First-principles data

compound; symmetry; system; functional; result
monoclinic Al6Cu2NiMn3; No. 10; external pressure of 3 GPa; DFT (PBEsol); "DOS within ~0.4 eV of EF 0.468 states/eV per atom; degree of spin polarisation around EF -18.35 %; max. atomic spin moment ms 2.062 Bohr magnetons"
Pb4TiRuTa2O12; I4/mmm; -; optB86b-vdW; DOS within ~0.4 eV of EF 0.091 states/eV per atom
Nb3AsP2; Cm; Cm order with 42% unlike pairs; DFT (PBE); DOS within ~0.4 eV of EF 0.273 states/eV per atom
CoNi3Si8; Cmmm; +3% biaxial strain in the (001) plane; DFT (PBEsol); DOS within ~0.4 eV of EF 0.252 states/eV per atom